Calculated properties

Q: What does r²SCAN give for cubic Ti4Re3Cu intermetallic (Im-3m, #229)?
A: The V/N is 14.8 Å^3/atom.

Task: estimate the r²SCAN result for hexagonal BaCd(CO3)F2 (P6_3/mmc, #194).
Answer: density ρ 5.43 g/cc and cohesive energy 5.11 eV atom⁻¹

Task: estimate the r²SCAN result for trigonal sodium copper sulfide NaCu4S4 (P-3m1, #164).
Answer: net magnetic moment μ 0.00 μ_B/atom

Q: What does DD-r2SCANH with spin-orbit coupling give for AgP2 (P21/c)?
A: The offset of the lowest direct gap above the band gap computed with DD-r²SCANH is 0.08 eV.

Q: What does r2SCAN+rVV10 give for tetragonal tantalum tungsten rhenium sulfide Ta8W3Re5S2 (P4mm, #99)?
A: The V/N is 16.4 Å^3/atom.

Task: estimate the r²SCAN result for monoclinic manganese cobalt gallium germanide Mn4Co2GaGe (C2, #5).
Answer: V/N 13.2 Å^3/atom

Task: estimate the DD-r2SCANH with spin-orbit coupling result for β-RbCuC2.
Answer: computed band gap 3.91 eV

Q: What does GGA-PBE give for rhombohedral potassium thallium oxide KTlO2 (R-3m, #166)?
A: The density ρ is 6.97 g/cc and the cohesive energy is 3.30 eV atom⁻¹.